Calculated properties

rigid-ion Morse (force field) gives Mg2TiGeO6 (space group R3) (-1.6% biaxial strain in the (10-10) plane) an energy relative to the unstrained cell of 5.566 meV/atom and a mean in-plane stress, positive in tension of -5.557 GPa.

DFT (PBEsol) predicts that InSn (space group Cmme, orthorhombic) (ε_biax = -3% in the (100) plane) (remark: doubtful: the k-mesh, or the interpolation on it, may be too coarse) has a density of states within about 0.2 eV of the Fermi level of 0.507 states/eV per atom and a mean Fermi velocity of 9.939 10⁵ m/s.